Simulation summary

## amorphous indium zinc oxide with an atomic In:Zn ratio of 1:2, O atom (bonded to 2 In and 2 Zn; 2.29 Å from the defect) at interstitial H (charge +1; as a hydroxyl; nearest metals Zn at 2.4 Å, Zn at 2.4 Å, Zn at 2.5 Å, Zn at 2.6 Å and In at 2.8 Å)
LAK on r²SCAN geometries results
remark: such values missed their lab check; a learned potential made the glass
nuclear quadrupole coupling constant C_Q of ¹⁷O: 1.57 MHz

## AlCl3* dissociation into AlCl2* and Cl* on Al-terminated Al3Ta(110) with 15.1 preadsorbed F atoms per nm², supercell area of 1.4 nm²
harmonic transition-state theory on rev-vdW-DF2 results
remark: this method missed its lab check on clean surfaces' barriers; the surface itself rearranges; counts from the reactant's rearranged layer; the search may have missed a lower arrangement of the layer; may include a further rebuilding of the surface; any barrier to entering the layer is left out; may be too fast, as any rise to the separated fragments isn't counted
log10 of the reactive uptake coefficient at 300 °C, excluding site blocking by the layer: 0.0

## alpha-quartz GeO2 (space group P3121), Hf on Ge's site next to Hf on Ge's site, charge +1, spin 1/2, about C1 symmetry, nucleus: Ge with 4 O at 1.73 to 1.74 Å, 3.36 Å from the atom with the most spin
r²SCAN on HSE06 geometries results
remark: a lower, rearranged state exists; the sign means little, as η is near 1
nuclear quadrupole coupling constant CQ of ⁷³Ge: -15.3 MHz

## threefold-coordinated Ge atom with one dangling bond and three Ge neighbours, near the interface between GeO2 and Ge(111), 1.0 Å into the Ge from interface 1, total charge 0, reaction: Ge• + H2 → Ge-H + H
HISS results
remark: one path at one site in one model; the released atom ends up bonded, not free; may include a change elsewhere in the stack; the reactants have a lower arrangement; not checked against measurements
energy of the reaction-path starting point relative to the neutral dangling bond and H2 at infinite separation: 0.41 eV

## WF adsorbed on Si-terminated tetragonal WSi2(112) precovered with 9.6 O per nm², 1.24 nm² cell
rev-vdW-DF2 results
remark: the surface itself rearranges; the layer rearranges into a lower form than its reference; an adsorbed state may be short-lived; the search may have missed a lower arrangement of the layer; may include a further rebuilding of the surface
nearest surface Si distance from adsorbate W: 2.42 Å
nearest-neighbor distance from adsorbate W to surface W: 2.60 Å
W-F bond length of the adsorbed species: 1.87 Å

## β-Si3N4 (space group P63/m), C on Si's site next to Ti on Si's site, in its lowest form at each charge
HSE06 results
remark: not checked against measurements
lowest eigenvalue of the elastic dipole tensor in charge state 0 (positive for lattice expansion): -14.1 eV
P2 (q = 0), elastic dipole tensor eigenvalue with P1 ≤ P2 ≤ P3 (positive for expansion): -5.7 eV
largest principal value of the elastic dipole tensor in charge state 0 (positive for lattice expansion): -2.9 eV

## Si-N cleavage reaction in silicon nitride wet etching by aqueous HF2⁻ (model cluster Si(OH)3-NH2), 2 additional explicit H₂O, etchant at 1 mol L⁻¹, associative reaction path
ωB97M-V/SMD//B3LYP-D4 results
remark: this method missed its lab check
complexation free energy at 25 °C (reactant complex minus separated reactants): 14.4 kJ mol⁻¹
free energy of the Si–F bond-forming transition state TS1 relative to the isolated reactants at 25 °C: 39.4 kJ mol⁻¹
free energy ΔG of the reaction intermediate referenced to infinitely separated reactants (adduct, 25 °C): -23.8 kJ mol⁻¹
ΔG of TS2 vs. separated reactants (Si–N cleavage, 25 °C): -11.4 kJ mol⁻¹
Gibbs free energy change from the separated reactants to the product complex at 25 °C: -35.3 kJ mol⁻¹

## fully strained Si0.5Ge0.5 on Si(001), Ge atom (bonded to 3 Si at 2.40 to 2.66 Å and 1 Ge at 2.44 Å; 3.5 Å from the defect's centre; 0.9 Å into the Si0.5Ge0.5 from the interface) at a Ge vacancy (charge -2; 3.5 Å into the Si0.5Ge0.5 from the interface) in a stack
HSE06 ΔSCF results
remark: atoms' shifts narrowly missed their lab check; one small model of the interface
Ge 2p binding energy minus its average over interior sites of the Si0.5Ge0.5 without the defect: -0.89 eV

## C-type Sc2O3, defect pair of substitutional Al on the Sc site and substitutional Zr on the Sc site, charge +1, on the Sc site with 6 O at 2.12 Å and the Sc site with 6 O at 2.08 to 2.16 Å, atom: O with 1 Al at 2.01 Å, 1 Zr at 2.08 Å and 2 Sc at 2.20 Å, 2.0 Å from the defect
r²SCAN ΔSCF results
remark: such values missed their lab check
O 1s core-level shift relative to the perfect crystal: 0.55 eV
initial-state contribution to the O 1s core-level shift relative to the perfect crystal: 0.45 eV
core-hole screening component of the oxygen 1s XPS chemical shift vs. the defect-free crystal: 0.10 eV

## the reaction CH3C(C)OH* → CH2C(C)OH* + H* on Ir(100)
r²SCAN+rVV10//rev-vdW-DF2 results
remark: not checked against measurements
energy of reaction with all species adsorbed separately: -0.10 eV

## dissociation of adsorbed HI into H and I on the mixed Al/Sc-terminated (111) surface of Al3Sc at a precoverage of 6.0 I per nm², supercell area of 1.16 nm²
harmonic transition-state theory on RPBE//rev-vdW-DF2 results
log10(kf/s⁻¹) at 200 °C: 6.4
log10(kf/s⁻¹) at 300 °C: 7.5
log10(kf/s⁻¹) at 400 °C: 8.3
log10(k_rev/s⁻¹) at 300 °C, per site at unit coverages: 4.3
log10 of the reactive uptake coefficient at 300 °C, excluding site blocking by the layer: -7.7

## amorphous oxide with a metal composition of In:Ga:Zn = 4:1:1, metal with a share of the trapped electrons at interstitial H (charge -1; with two electrons trapped on metals)
r²SCAN ΔSCF results
remark: not checked against measurements; a learned potential made the glass; most sites may ionize in a larger cell; some sites include a lasting rearrangement of the glass; most sites are probably less stable than at charge +1
1-sigma scatter of the Zn 2p core-electron binding energy shift (ΔCEBE) across 4 sites where the atom concerned is zinc: 0.21 eV

## diamond cubic Si, defect pair of a substitutional Au impurity and a substitutional Sn impurity, charge 0, spin 1/2, about Cs symmetry, nucleus: Si with 3 Si at 2.32 to 2.36 Å and 1 Au at 2.36 Å, 4.13 Å from the atom with the most spin
HSE06 results
remark: rough, as it's sensitive to the k-mesh; the isotropic part lacks core polarization
²⁹Si Fermi contact term: 28.3 MHz
anisotropic ²⁹Si hyperfine constant b (A∥ = a + 2b): 2.80 MHz

## Sc,P-codoped polar orthorhombic HfO2 (Pca2₁) with 6.25% Sc and 6.25% P on the cation sites, fully relaxed, one Hf28Sc2P2O64 SQS, uniform switching through the tetragonal P4_2/nmc structure
r²SCAN+rVV10 results
remark: the tetragonal structure is distorted
cell volume per cation at the saddle point: 33.24 Å3
calculated energy band gap (at the transition state): 4.51 eV

## WC (space group P-6m2), WC prototype, fully relaxed shear in the (11-22)[-1-123] slip system
r2SCAN results
Cauchy shear stress at 1.4% shear strain: 4.72 GPa
Cauchy shear stress at 3.5% shear strain: 12.1 GPa
Cauchy shear stress at 7% shear strain: 24.6 GPa
Cauchy shear stress at 10.5% shear strain: 36.9 GPa
Cauchy shear stress at 14% shear strain: 49.0 GPa
Cauchy shear stress at 17.5% shear strain: 60.2 GPa

## alpha-cristobalite SiO2 (101) surface carrying 4.9 × 10¹⁴ single silanols/cm², band of the bend of OH bonded to Sn (the lower in wavenumber of 2 such; 2 modes per cell) at the reacting site before the step Sn-O-H* + HfCl4 → Sn-O-HfCl3* + HCl (earlier: SnCl4 binds at O-H and loses Cl as HCl, then H2O replaces the grafted group's Cl with OH, releasing HCl (three times)), 1.6 nm² surface cell
r²SCAN+rVV10 results
remark: such values missed their lab check in r2SCAN+rVV10
harmonic freq. (intensity-weighted avg.): 881 cm-1

## amorphous indium zinc oxide with an atomic In:Zn ratio of 1:3, O atom (bonded to 4 Zn; 3.39 Å from the defect) at an O vacancy (charge +2; the missing O was bonded to 1 In and 3 Zn; nearest metals Zn at 2.2 Å, Zn at 2.2 Å, In at 2.6 Å, Zn at 2.6 Å and Zn at 3.5 Å)
HSE06 on r²SCAN geometries results
remark: such values missed their lab check; a learned potential made the glass
nuclear quadrupole coupling constant C_Q of ¹⁷O: 3.76 MHz

## reaction RhCp(CO)2* → Rh(CO)2* + (Cp)* on Rh(111) precovered with 5.7 CO per nm², supercell area of 1.57 nm²
RPBE//rev-vdW-DF2 results
remark: DFT didn't follow the whole path; the clean surface's value is doubtful
change in apparent activation energy relative to the clean surface, both measured from the gas phase: 0.60 eV

## amorphous In-Ga-Zn oxide (In:Ga:Zn = 1:3:6), O atom (bonded to 2 Ga and 2 Zn; 3.11 Å from the defect) at an O vacancy (charge 0; the missing O was bonded to 4 Zn; nearest metals Zn at 1.6 Å, Zn at 1.8 Å, Zn at 1.9 Å, Zn at 2.6 Å and Ga at 3.5 Å)
LAK on r²SCAN geometries results
remark: such values missed their lab check; a learned potential made the glass
nuclear quadrupole coupling constant C_Q of ¹⁷O: 3.48 MHz

## the reaction Ti(CH3NCH2)(N(CH3)2)Cl2* → Ti(N(CH3)2)Cl2* + CH3NCH2* on Si-terminated C49-TiSi2(021) (axes a < c < b)
rev-vdW-DF2 results
remark: this method puts whole depositions too far uphill
energy of reaction with all species adsorbed separately: 0.23 eV

## hydroxylated bixbyite Y2O3(111), with 3.1 bridging OH per nm², surface Y atom (bonded to 5 O, and to Cl of the adsorbate; 1.5 Å below the adsorbate-free surface's top heavy atom) beside reacted MoO2Cl2 (split into ClMoO2 (on O and Y) and Cl (on Y)), coverage 0.52 per nm²
r²SCAN on r²SCAN+rVV10 geometries results
remark: other products may be lower
ground-state Bader charge of Y: 2.18 e
Bader atomic charge q(Y) in the core-hole final state, hole charge counted: 2.48 e

## Al4Sb3As (space group P-43m), substitutional Sn on the As site, ordered phase of the alloy
r²SCAN+rVV10 results
N_unpaired (q = 0): 1
N_unpaired (q = -1): 0.0
Sn local moment for q = 0 (PAW sphere): 0.15 μB

## short-circuited Ru(0001)/Hf0.5Zr0.5O2(111)/Ru(0001) capacitor with a polar Pca2_1 film, 6 cation planes thick, ordered alloy, hcp Ru strained to fit the film, abrupt single-domain model, polarization counted from cubic fluorite, polarized from bottom to top, with one added O atom just under cation plane 6 from the bottom (by its place in the cubic fluorite), one per 45 Å², neutral cell, planes counted from the interface that the polarization points away from
r²SCAN+rVV10 results
remark: not checked against measurements; the added atom left the layer that it was put in
LDOS at EF (cation plane 1): 0.081 per eV per cation
LDOS at EF (cation plane 2): 0.0047 per eV per cation
LDOS at EF (cation plane 3): 0.00021 per eV per cation
LDOS at EF (cation plane 4): 0.00024 per eV per cation
LDOS at EF (cation plane 5): 0.0034 per eV per cation
LDOS at EF (cation plane 6): 0.077 per eV per cation

## fluorinated monoclinic HfO2(-111), with 18.3 F per nm², ligand transfer F* + SnCl2 → Cl* + SnFCl, which hands Cl to a top Hf atom (originally bonded to 5 F and 3 O), 1.31 nm² cell
r²SCAN+rVV10 results
remark: the starting site has a lower form; the surface is metastable, as it has a lower form
ZPE contribution to the adsorption energy of the unreacted adsorbed state: 0.03 eV